Simulation summary

Ga2Cu2Se3S (space group C2) was studied in DFT-r2SCAN, where its Ga quadrupolar coupling constant CQ (absolute value) equals 1.78 MHz, its highest NQR transition frequency for Ga equals 0.957 MHz, its electric field gradient Vzz at S equals -7.19 ×10²¹ V/m², its sulfur electric field gradient (EFG) asymmetry parameter equals 0.87, its S quadrupolar coupling constant CQ (absolute value) equals 12.1 MHz and its highest NQR transition frequency for S equals 6.75 MHz.
RbLi4Cu3Cl12 (space group Im-3) was studied in DFT-r2SCAN, where its magnetic moment on the copper atom equals 0.40 Bohr magnetons and its magnetic moment on the chlorine atom equals 0.05 Bohr magnetons.
Within DFT-HSE06, TaTiSbO6 (space group P-31c) is found to have a calculated direct band gap of 2.23 eV, a calculated energy gap including spin-orbit interaction of 1.87 eV and a calculated direct gap Eg,dir with spin-orbit coupling included of 2.16 eV.
Ca2MgCr2O8·2H2O (space group P-1) was studied in r2SCAN+U, where its electron effective mass along a direction 11° from [011] equals 4.3 m_e, its electron effective mass along a direction 4° from [110] equals 9.3 m_e and its electron effective mass along a direction 16° from [1−11] equals 43 m_e.
TcHfSr2O6 (space group Fm-3m) was studied in DFT-r2SCAN, where its volume equals 13.2 Å³ per atom.
Within r2SCAN+rVV10, (CH3NH3)2NaRuBr6 (space group C2/m) is found to have a magnetic moment on the ruthenium atom of 0.79 Bohr magnetons.
Within r2SCAN+rVV10, C36H28CuN2O2 (space group P-1) is found to have an effective hole mass 6° away from the [1−10] direction of 5.4 m_e and an effective hole mass 23° away from the [11−1] direction of 25 m_e.
MgAs2Se4 (space group R-3m) was studied in r2SCAN+rVV10, where its C11 equals 110 GPa, its C12 equals 37.5 GPa, its C13 equals 20.5 GPa, its C33 equals 45.2 GPa, its C44 equals 17.8 GPa and its C14 equals 3.8 GPa.
Pt2Cu3Au2 (space group C2/m) was studied in DFT-r2SCAN, where its perceptual lightness L* equals 83, its CIE a* equals 1, its CIE b* equals 5 and its C* equals 5.
V4CAs2N (space group P-3m1) was studied in DFT-r2SCAN, where its hyperbolic window width equals 0.00 eV and its interband ε2 averaged over 800–2500 nm equals 47.
Pt3Zn (space group I4/mmm) was studied in DFT-r2SCAN, where its average Bader charge of Pt equals -0.26 e and its average Bader charge of Zn equals 0.79 e.
Sr6SeS5 (space group C2/m) was studied in GW (G0W0@r2SCAN), where its calculated direct band gap equals 4.74 eV, its VBM quasiparticle weight Z equals 0.78, its Z_CBM equals 0.83, its calculated energy gap including spin-orbit interaction equals 4.24 eV and its calculated direct gap Eg,dir with spin-orbit coupling included equals 4.71 eV.
Within DFT-r2SCAN, AlIn4Ag3La2 (space group P-4m2) is found to have a volume of 24.3 Å³ per atom.
GaYb2AsO6 (space group C2/m) was studied in DFT-r2SCAN, where its (ρλ)_max (worst transport axis) equals 39.2 ×10⁻¹⁶ Ω m².
Ag2Na (space group Fd-3m) was studied in DFT-r2SCAN, where its average Bader charge of Na equals 0.79 e and its average Bader charge of Ag equals -0.39 e.
Within r2SCAN+rVV10 shifted to the HSE06 gap, CaK2GeCl6 (space group R3) is found to have a direct absorption onset at α = 1 μm⁻¹ of 4.86 eV, a calculated blueshift of the absorption onset from the bandgap of 0.03 eV, a direct absorption onset at α = 10 μm⁻¹ of 4.95 eV, a coefficient of direct absorption for 589 nm light of 0.00 per μm and an ideal solar conversion efficiency of a 0.5 micron thick PV cell without phonon-assisted absorption of 0.0 %.
CaEuO2H2I2 (space group Cm) was studied in DFT-r2SCAN, where its E above hull equals 4 meV/atom, its cohesive energy per atom equals 4.14 eV per atom, its theoretical density equals 4.51 g cm⁻³ and its formation energy with SOC equals -1.985 eV per atom.
MnNb8 (space group I4/mmm) was studied in DFT-r2SCAN, where its formation energy per atom equals 0.02 eV per atom.
In2ZnNi2 (space group P-3m1) was studied in DFT-r2SCAN, where its ratio of absorption cross-section to particle volume for a small sphere suspended in water at wavelengths of 400 to 700 nm equals 15 μm²/μm³ and its ratio of absorption cross-section to particle volume for a small sphere suspended in water at wavelengths of 700 to 1350 nm equals 8.2 μm²/μm³.
Na2ScTiS4 (space group P2/m) was studied in r2SCAN shifted to the HSE06 gap, where its 589 nm index of refraction with vibration direction nearly normal to (001) equals 2.11, its principal refractive index at 589 nm (4° from a) equals 2.76 and its refractive index for 589 nm light polarised parallel to the b-axis equals 4.34.
Within r2SCAN + spin-orbit coupling, AlSrNaH6 (space group F-43m) is found to have an electronic band gap at the r2SCAN+SOC level of 3.18 eV.
NaTiO5As (space group P2_1/c) was studied in DFT-r2SCAN, where its C11 equals 117 GPa, its C12 equals 57.9 GPa, its C13 equals 46.4 GPa, its C22 equals 213 GPa, its C23 equals 58.8 GPa and its C33 equals 164 GPa.
Ga2Ir2MgSr (space group P-3m1) was studied in DFT-r2SCAN, where its Sr 4d partial density of states at the Fermi level per eV per Sr atom equals 0.27, its Ir 5d partial density of states at the Fermi level per eV per Ir atom equals 0.31, its Ga 4s partial density of states at the Fermi level per eV per Ga atom equals 0.049 and its Ga 4p partial density of states at the Fermi level per eV per Ga atom equals 0.36.
Within DFT-r2SCAN, CuNd2Ge2O8 (space group Cm) is found to have a C11 of 176 GPa, a C12 of 93.4 GPa, a C13 of 72.9 GPa, a C22 of 262 GPa, a C23 of 71.3 GPa and a C33 of 127 GPa.
Within r2SCAN+rVV10, CaHBr2 (space group C2/m) is found to have a formation energy per atom of -1.71 eV per atom.
Pu3BrCl7 (space group P3m1) was studied in DFT-HSE06, where its calculated direct band gap equals 0.19 eV.
C11H13N2O2PS (space group P-1) was studied in r2SCAN+rVV10 shifted to the HSE06 gap, where its principal refractive index at 589 nm (45° from a) equals 1.67, its refractive index (589 nm, 46° from c) equals 1.87 and its refractive index at 589 nm for light polarized at 25° to b equals 1.93.
Li2CaTa2O7 (space group I4/mmm) was studied in DFT-r2SCAN, where its formation energy per atom equals -3.02 eV per atom.
Al4CoCe (space group Pmma) was studied in DFT-r2SCAN, where its net magnetization equals 0.18 Bohr magnetons per atom.
Ga6Ag5Mg (space group C2/m) was studied in DFT-r2SCAN, where its 4d-projected electron count per Ag site in the occupied bands equals 9.8, its occupied Ag 4d band centre relative to EF equals -5.29 eV, its 4s-projected electron count per Ga site in the occupied bands equals 1.3, its occupied Ga 4s band centre relative to EF equals -6.12 eV, its 4p-projected electron count per Ga site in the occupied bands equals 2.3 and its occupied Ga 4p band centre relative to EF equals -3.63 eV.
Rb2SrP2O6 (space group C2/m) was studied in DFT-r2SCAN, where its E above hull equals 3 meV/atom, its cohesive energy per atom equals 5.10 eV per atom and its theoretical density equals 3.75 g cm⁻³.
Within DFT-HSE06, Nb2S9 (space group P-1) is found to have a calculated direct band gap of 2.08 eV and a calculated energy gap including spin-orbit interaction of 2.04 eV.